We ran LAK on r2SCAN geometries on an O atom (bonded to 1 In and 3 Zn; 2.82 Å from the defect) at an O vacancy holding one H (charge -1; as H on metal; the missing O was bonded to 1 In, 1 Ga and 2 Zn; nearest metals Zn at 1.9 Å, Ga at 1.9 Å, In at 2.3 Å, Zn at 2.4 Å and Ga at 3.5 Å) in low-density non-crystalline InGaZnO4 (mass density 5.53 g/cm³) (remark: such values missed their lab check; a learned potential made the glass; it may ionize in a larger cell; metals trap two of the electrons, and in HSE06 such forms are almost never as stable as charge +1) and found that its ¹⁷O quadrupolar coupling constant C_Q is 2.36 MHz.

When an O atom (bonded to 3 In and 1 Ga; 3.11 Å from the defect) at an O vacancy (charge 0; the missing O was bonded to 2 In and 2 Zn; nearest metals In at 2.0 Å, In at 2.2 Å, Zn at 2.6 Å, Zn at 3.1 Å and In at 3.7 Å) in a-InGaZnO (In:Ga:Zn = 2:1:2) is calculated with HSE06 on r2SCAN geometries (remark: such values missed their lab check; a learned potential made the glass; it may ionize in a larger cell), the ¹⁷O quadrupolar coupling constant C_Q is 3.13 MHz.

We ran HSE06 on r2SCAN geometries on an O atom (bonded to 1 In and 2 Ga; 3.11 Å from the defect) at an O vacancy (charge 0; the missing O was bonded to 3 In and 1 Ga; nearest metals Ga at 1.8 Å, In at 1.8 Å, In at 2.2 Å, In at 2.5 Å and Ga at 3.3 Å) in a-InGaO (In:Ga = 1:1) (remark: such values missed their lab check; a learned potential made the glass) and found that its ¹⁷O quadrupolar coupling constant C_Q is 2.60 MHz.

We ran LAK on r2SCAN geometries on an O atom (bonded to 4 In; 3.12 Å from the defect) at an O vacancy holding one H (charge -1; as H on metal; the missing O was bonded to 4 In; nearest metals Ga at 1.7 Å, In at 1.7 Å, In at 1.8 Å, In at 3.2 Å and Zn at 3.6 Å) in amorphous In-Ga-Zn oxide (In:Ga:Zn = 4:1:1) (remark: such values missed their lab check; a learned potential made the glass; it may ionize in a larger cell; metals trap two of the electrons, and in HSE06 such forms are almost never as stable as charge +1) and found that its ¹⁷O quadrupolar coupling constant C_Q is 1.63 MHz.

We ran LAK on r2SCAN geometries on an O atom (bonded to 1 In, 1 Ga and 1 Zn at 1.87 to 2.12 Å) in a-InGaZnO (In:Ga:Zn = 1:3:2) (pristine, quenched model 1) (remark: such values missed their lab check; a learned potential made the glass) and found that its ¹⁷O quadrupolar coupling constant C_Q is 4.11 MHz.

When an O atom (bonded to 1 In and 3 Zn; 2.92 Å from the defect) at an O vacancy holding one H (charge +1; as H on metal; the missing O was bonded to 2 In and 2 Zn; nearest metals Zn at 2.0 Å, In at 2.3 Å, Zn at 2.4 Å, In at 2.5 Å and Zn at 2.9 Å) in a-InGaZnO (In:Ga:Zn = 5:1:6) is calculated with LAK on r2SCAN geometries (remark: such values missed their lab check; a learned potential made the glass), the ¹⁷O quadrupolar coupling constant C_Q is 1.46 MHz.

We ran LAK on r2SCAN geometries on an O atom (bonded to 2 In and 1 Ga; 3.90 Å from the defect) at interstitial H (charge -1; as a hydroxyl; nearest metals Ga at 2.3 Å, Zn at 2.3 Å, In at 2.6 Å, Ga at 2.8 Å and Ga at 3.0 Å) in a-InGaZnO (In:Ga:Zn = 1:2:1) (remark: such values missed their lab check; a learned potential made the glass; it may ionize in a larger cell; metals trap two of the electrons, and in HSE06 such forms are almost never as stable as charge +1) and found that its ¹⁷O quadrupolar coupling constant C_Q is 4.47 MHz.

When an O atom (bonded to 3 Ga at 1.84 to 1.98 Å) in amorphous In-Ga oxide (In:Ga = 1:2) (defect-free, quenched sample 1) is calculated with r2SCAN with semicore states (remark: such values missed their lab check; a learned potential made the glass), the ¹⁷O quadrupolar coupling constant C_Q is 3.96 MHz.

We ran LAK on r2SCAN geometries on an O atom (bonded to 2 In and 2 Zn; to 2 In and 1 Zn without the defect; 2.56 Å from the defect) at interstitial H (charge -1; as H on metal; nearest metals In at 1.9 Å, In at 2.0 Å, Ga at 2.8 Å, Ga at 3.0 Å and In at 3.5 Å) in a-InGaZnO (In:Ga:Zn = 3:2:1) (remark: such values missed their lab check; a learned potential made the glass; the structure isn't a minimum in HSE06; usually not the lowest form at this charge) and found that its ¹⁷O quadrupolar coupling constant C_Q is -2.21 MHz.

When an O atom (bonded to 3 In and 1 Zn at 1.94 to 2.27 Å) in a-InGaZnO (In:Ga:Zn = 3:1:2) (pristine, quenched model 2) is calculated with r2SCAN with semicore states (remark: such values missed their lab check; a learned potential made the glass), the ¹⁷O quadrupolar coupling constant C_Q is -3.10 MHz.

When an O atom (bonded to 3 In and 1 Ga; 3.94 Å from the defect) (the higher in coupling of 2 such) at an O vacancy holding two H (charge +2; as one H on metal and a hydroxyl; the missing O was bonded to 4 In; nearest metals In at 2.1 Å, In at 2.3 Å, In at 2.6 Å, In at 2.6 Å and In at 3.3 Å) in a-InGaZnO (In:Ga:Zn = 4:2:3) is calculated with r²SCAN (remark: such values missed their lab check; a learned potential made the glass), the ¹⁷O quadrupolar coupling constant C_Q is 1.59 MHz and the EFG tensor asymmetry is 0.83.

We ran r²SCAN on an O atom (bonded to 3 Ga at 1.86 to 1.92 Å) in amorphous Ga2O3 (a-Ga2O3) (pristine, quenched model 4) (remark: such values missed their lab check; a learned potential made the glass) and found that its ¹⁷O quadrupolar coupling constant C_Q is 6.26 MHz and its EFG tensor asymmetry is 0.32.

We ran r²SCAN on an O atom (neighbours Ga at 1.80 Å (which has 4 O), Ga at 1.81 Å (4 O); 1.99 Å from the defect) at an O vacancy (charge 0; the missing O was bonded to 2 In and 1 Ga; nearest metals In at 1.7 Å, In at 1.7 Å, Ga at 2.6 Å, Ga at 3.1 Å and Ga at 3.3 Å) in a-InGaO (In:Ga = 2:1) (remark: such values missed their lab check; a learned potential made the glass; it may ionize in a larger cell; the sign means little, as η is near 1) and found that its ¹⁷O quadrupolar coupling constant C_Q is -4.26 MHz and its EFG tensor asymmetry is 0.88.

We ran r²SCAN on an O atom (neighbours Zn at 1.82 Å (which has 4 O), Ga at 1.82 Å (4 O), Zn at 1.94 Å (4 O); 3.88 Å from the defect) at an O vacancy holding one H (charge -1; as H on metal; the missing O was bonded to 1 In, 2 Ga and 1 Zn; nearest metals Ga at 1.7 Å, Ga at 1.7 Å, Zn at 1.9 Å, In at 2.6 Å and Ga at 3.2 Å) in a-InGaZnO (In:Ga:Zn = 1:3:6) (remark: such values missed their lab check; a learned potential made the glass; metals trap two of the electrons, and in HSE06 such forms are almost never as stable as charge +1) and found that its ¹⁷O quadrupolar coupling constant C_Q is -5.28 MHz and its EFG tensor asymmetry is 0.57.

We ran HSE06 on r2SCAN geometries on an O atom (bonded to 4 Zn; 3.81 Å from the defect) at interstitial H (charge -1; as H on metal; nearest metals Zn at 1.6 Å, Zn at 1.8 Å, Zn at 2.6 Å, Ga at 2.9 Å and Zn at 3.2 Å) in a-GaZnO (Ga:Zn = 1:5) (remark: such values missed their lab check; a learned potential made the glass; usually not the lowest form at this charge) and found that its ¹⁷O quadrupolar coupling constant C_Q is 2.79 MHz.

We ran LAK on r2SCAN geometries on an O atom (bonded to 2 In and 1 Ga; to 3 In and 1 Ga without the defect; 2.30 Å from the defect) at an O vacancy (charge 0; the missing O was bonded to 2 In and 1 Ga; nearest metals Ga at 1.6 Å, In at 1.9 Å, In at 2.6 Å, Zn at 2.7 Å and Zn at 2.9 Å) in a-InGaZnO (In:Ga:Zn = 2:1:1) (remark: such values missed their lab check; a learned potential made the glass; the sign means little, as η is near 1) and found that its ¹⁷O quadrupolar coupling constant C_Q is 3.86 MHz.

When an O atom (bonded to 1 In and 2 Zn at 1.86 to 2.10 Å) in amorphous In-Zn oxide (In:Zn = 2:1) (defect-free, quenched sample 2) is calculated with r2SCAN with semicore states (remark: such values missed their lab check; a learned potential made the glass), the ¹⁷O quadrupolar coupling constant C_Q is 4.50 MHz.

When an O atom (bonded to 3 In; to 4 In without the defect; 3.76 Å from the defect) at interstitial H (charge +1; as a hydroxyl; nearest metals In at 2.6 Å, In at 2.6 Å, In at 2.7 Å, In at 3.1 Å and In at 3.3 Å) in amorphous In2O3 is calculated with HSE06 on r2SCAN geometries (remark: such values missed their lab check; a learned potential made the glass), the ¹⁷O quadrupolar coupling constant C_Q is 5.06 MHz.

We ran HSE06 on r2SCAN geometries on an O atom (bonded to 3 In and 1 Zn at 1.93 to 2.37 Å) in a-InGaZnO (In:Ga:Zn = 3:1:1) (pristine, quenched model 2) (remark: such values missed their lab check; a learned potential made the glass) and found that its ¹⁷O quadrupolar coupling constant C_Q is 1.87 MHz.

We ran HSE06 on r2SCAN geometries on an O atom (bonded to 2 In and 1 Ga; 3.10 Å from the defect) at an O vacancy (charge 0; the missing O was bonded to 2 In, 1 Ga and 1 Zn; nearest metals In at 1.9 Å, In at 2.2 Å, Ga at 2.4 Å, Zn at 3.0 Å and Zn at 3.4 Å) in amorphous In-Ga-Zn oxide (In:Ga:Zn = 2:1:3) (remark: such values missed their lab check; a learned potential made the glass; includes a lasting rearrangement of the glass) and found that its ¹⁷O quadrupolar coupling constant C_Q is 5.02 MHz.

We ran HSE06 on r2SCAN geometries on an O atom (bonded to 3 In; to 3 In and 1 Zn without the defect; 2.99 Å from the defect) at an O vacancy (charge 0; the missing O was bonded to 2 In and 1 Zn; nearest metals Zn at 1.7 Å, In at 1.7 Å, In at 2.1 Å, In at 3.2 Å and In at 3.4 Å) in a-InZnO (In:Zn = 1:1) (remark: such values missed their lab check; a learned potential made the glass) and found that its ¹⁷O quadrupolar coupling constant C_Q is 5.07 MHz.

We ran LAK on r2SCAN geometries on an O atom (bonded to 3 In and 1 Zn; 3.79 Å from the defect) at interstitial H (charge +1; as a hydroxyl; nearest metals In at 2.6 Å, In at 2.7 Å, In at 2.8 Å, Ga at 3.0 Å and In at 3.2 Å) in amorphous In-Ga-Zn oxide (In:Ga:Zn = 10:1:1) (remark: such values missed their lab check; a learned potential made the glass) and found that its ¹⁷O quadrupolar coupling constant C_Q is 2.51 MHz.

We ran LAK on r2SCAN geometries on an O atom (neighbours Zn at 1.99 Å (which has 4 O), In at 2.04 Å (4 O), In at 2.19 Å (6 O), In at 2.35 Å (6 O); 3.23 Å from the defect) at an O vacancy holding one H (charge +1; as H on metal; the missing O was bonded to 3 In and 1 Zn; nearest metals In at 2.0 Å, Zn at 2.5 Å, In at 2.6 Å, In at 2.8 Å and In at 3.0 Å) in a-InZnO (In:Zn = 5:1) (remark: such values missed their lab check; a learned potential made the glass) and found that its ¹⁷O quadrupolar coupling constant C_Q is -2.83 MHz and its EFG tensor asymmetry is 0.88.

We ran r²SCAN on an O atom (bonded to 2 In and 1 Zn; to 1 In and 2 Zn without the defect; 2.67 Å from the defect) at interstitial H (charge -1; as H on metal; nearest metals Zn at 1.7 Å, In at 1.9 Å, In at 2.9 Å, Zn at 3.1 Å and In at 3.5 Å) in a-InGaZnO (In:Ga:Zn = 5:1:3) (remark: such values missed their lab check; a learned potential made the glass; usually not the lowest form at this charge; includes a lasting rearrangement of the glass) and found that its ¹⁷O quadrupolar coupling constant C_Q is 4.57 MHz and its EFG tensor asymmetry is 0.23.

We ran r²SCAN on an O atom (bonded to 2 In and 2 Zn; 3.39 Å from the defect) at interstitial H (charge -1; as H on metal; nearest metals Zn at 1.8 Å, Zn at 1.9 Å, In at 2.1 Å, Zn at 2.9 Å and Zn at 3.0 Å) in a-InZnO (In:Zn = 1:3) (remark: such values missed their lab check; a learned potential made the glass; usually not the lowest form at this charge) and found that its ¹⁷O quadrupolar coupling constant C_Q is 2.20 MHz and its EFG tensor asymmetry is 0.38.

We ran LAK on r2SCAN geometries on an O atom (bonded to 2 Ga and 1 Zn; 3.12 Å from the defect) (the lower in coupling of 2 such) at an O vacancy (charge +2; the missing O was bonded to 1 In and 2 Ga; nearest metals In at 2.2 Å, Ga at 3.0 Å, Ga at 3.0 Å, Zn at 3.1 Å and Ga at 3.4 Å) in a-InGaZnO (In:Ga:Zn = 1:1:2) (remark: such values missed their lab check; a learned potential made the glass) and found that its ¹⁷O quadrupolar coupling constant C_Q is -3.59 MHz.

When an O atom (bonded to 1 In, 1 Ga and 1 Zn at 1.83 to 2.18 Å) in a-InGaZnO (In:Ga:Zn = 2:2:1) (pristine, quenched model 8) is calculated with r²SCAN (remark: such values missed their lab check; a learned potential made the glass; the sign means little, as η is near 1), the ¹⁷O quadrupolar coupling constant C_Q is -3.01 MHz and the EFG tensor asymmetry is 0.90.